Calculated properties

r2SCAN gives Ba4Y2Cu5FeO14 in Cmmm an incompressibility of 123 GPa.